We ran band alignment in G0W0 (on r²SCAN's bands) on a (0001)-oriented AlGeTe3 surface (P-31m) and found that its G0W0 ionization potential is 6.20 eV and its one-shot GW electron affinity at the most stable facet is 4.32 eV.